Computed values

Sr₂Pd intermetallic (space group I4/mcm) by OFR2 -> density of states within about 0.2 eV of the Fermi level 0.486 states/eV per atom
GaAlIn2N4 (space group Pc) by hybrid DFT (HSE06) -> calculated band gap 2.29 eV
CoB₂O₄ (space group C2/c) by MS-B86bl (remark: not the ground state) -> formation energy -1.84 eV/atom
NaAgGa₂S₂Te₂ (space group C2) by hybrid DFT (HSE06) (remark: without LO-TO splitting) -> highest zone-center phonon 339 cm-1
Lu2TiNbGe2 (space group P-4m2) by hybrid DFT (HSE06) -> lowest optical phonon at the zone centre (negative if imaginary) 87.71 cm⁻¹
LaTiAu₂Zn intermetallic (space group I-4m2) by r2SCAN+rVV10 -> volume 20.9 Å³/atom
CdBe₄S₂Se₃ (space group Imm2), -1.5% uniaxial strain along [010] by DFT (LDA) -> energy relative to the unstrained cell 1.594 meV/atom, uniaxial stress, positive in tension -1.908 GPa
Al2Si2O7 (space group C2/m) by PBEsol+D3(BJ) -> calculated band gap 5.40 eV
elpasolite Cs₂KInF₆ by MACE-MPA-0 (machine-learned potential) -> volume 21.1 Å³/atom
MnGeN₂ (space group P6₃/mmc) by DFT-PBEsol -> density of states within about 0.2 eV of the Fermi level 0.458 states/eV per atom, spin polarisation near the Fermi level 25.08 %, shear modulus (Hill average) 103.5 GPa, Young's modulus (Hill average) 259.9 GPa, elastic constant C11 261.8 GPa, elastic constant C12 79.48 GPa
Ca₂Y₄SO₇ (space group R3m), on the lattice of Ca2In4SO7 by hybrid DFT (HSE06) -> calculated band gap 4.65 eV
Al6AsP3Sb2 (space group P1) by PET-MAD-S 1.6+D3(BJ) (machine-learned potential) -> shear modulus (Hill average) 38.01 GPa, Young's modulus (Hill average) 96.04 GPa, Poisson's ratio (Hill average) 0.263, Vickers hardness (empirical estimate) 5.739 GPa, longitudinal speed of sound in a polycrystal 5.892 km/s, transverse speed of sound in a polycrystal 3.339 km/s
Ag₅Zn intermetallic (space group P-6m2) by LAK -> volume 18.7 Å³/atom
In₂Bi intermetallic (space group P6₃/mmc) by DFT (r2SCAN) -> lowest optical phonon at the zone centre (negative if imaginary) -29.08 cm⁻¹
MoVIr2 (space group P4/mmm) by PET-OMat-S (machine-learned potential) -> bulk modulus 273 GPa
Ga3Al2As4Sb (space group Imm2) by SCAN (remark: doubtful: it includes the strain energy of another functional's geometry) -> formation energy -0.38 eV/atom
BeZn₂STe₂ (space group Imm2) by DFT (r2SCAN) -> highest zone-centre vibration of the computed cell 488.0 cm⁻¹
HfZr₂S₃Se₃ (space group P3m1) by HSE06+D3(BJ) -> volume 22.5 Å³/atom
K₃ClBr₂ (space group P-3m1) by DFT-PBEsol -> formation energy -1.89 eV/atom
InAsO₄ (space group C222₁) by DFT-PBEsol (remark: doubtful: it relaxed to a cell whose proportions differ from the given one's by over 8%) -> volume 15.1 Å³/atom
CaPdO3 (space group Cmcm) by DFT (r2SCAN) -> elastic Debye temperature 561.6 K
calcium rhodium nickel silicide CaRhNiSi₂ (space group I-4m2), -1.2% uniaxial strain along [110] by DFT-PBEsol (remark: without LO-TO splitting) -> highest zone-center phonon 396 cm-1
TiIrCu intermetallic (space group Cmcm), at 2.5 GPa by DFT-PBEsol -> volume 13.6 Å³/atom
GaAl₂P₂As (space group I-4m2) by GFN1-xTB (tight binding) -> elastic constant C44 45.04 GPa, Poisson's ratio (Hill average) 0.282, Vickers hardness (empirical estimate) 5.247 GPa, longitudinal speed of sound in a polycrystal 5.883 km/s, transverse speed of sound in a polycrystal 3.240 km/s, elastic Debye temperature 384.9 K
CsCl-type KH (space group Pm-3m), +2.4% biaxial strain in the (001) plane, other dimensions held by DFT-PBEsol (remark: without LO-TO splitting) -> highest zone-center phonon 387 cm-1
spinel CdAl2O4 (space group Fd-3m), +1.5% shear strain between [110] and [001] by DFT-PBEsol -> static dielectric constant 9.6
Fe₈Co₂AlSn intermetallic (space group I4/mmm) by hybrid DFT (HSE06) -> magnetic moment 2.23 μB/atom
magnesium cadmium zinc selenide Mg₂CdZn₂Se₅ (space group I-4m2) by DFT-PBEsol -> static dielectric constant 9.1
LaCuSn intermetallic (space group P6₃mc) by hybrid DFT (HSE06) (remark: doubtful) -> bulk modulus 68 GPa
magnesium yttrium selenide MgY₄Se₇ (space group Cm), +1% uniaxial strain along [010] by DFT (r2SCAN) -> energy relative to the unstrained cell 0.863 meV/atom, uniaxial stress, positive in tension 1.099 GPa
Hg4SSeTe2 (space group I-42m), -2.4% uniaxial strain along [110] by DFT (r2SCAN) (remark: without LO-TO splitting) -> highest zone-center phonon 233 cm-1
La₆Cu₃Ni intermetallic (space group Amm2) by DFT (r2SCAN) -> mean distance from Ni to its 8 nearest neighbours 3.090 Å